Calculated properties

Formula  Symmetry  Theory  Result
In3CuP2Te2  P-4m2  GW (G0W0 from r2SCAN)  theoretical minimum direct energy gap 0.76 eV; theoretical fundamental gap including spin–orbit effects 0.64 eV; theoretical direct gap E_g,dir with spin-orbit coupling included 0.64 eV
VTiAc2S6  P21/c  r2SCAN + SOC  Ti orbital moment for magnetization along [0.81 0 1] -0.005 μ_B; V orbital moment for magnetization along [0.81 0 1] -0.025 μ_B
CuNi4Y  Cmmm  r2SCAN meta-GGA  universal anisotropy index (5G_V/G_R + K_V/K_R − 6) 0.13
ZrAuSn2  P4/nmm  r2SCAN meta-GGA  main component V_zz of the EFG tensor at Au -2.27 ×10²¹ V/m²; Au-site field-gradient asymmetry parameter 0.00